With HSE, we obtain for B on Te's site in Mg3CdTe4 (P-43m) (an ordered alloy) a shortest B–Te bond length, q = +5 of 2.19 Å, an off-center displacement of B (charge state +5) of 3.34 Å, a shortest B–Te bond length, q = +4 of 2.28 Å, an off-center displacement of B (charge state +4) of 2.95 Å, a shortest B–Te bond length, q = +3 of 2.20 Å and an off-center displacement of B (charge state +3) of 2.89 Å.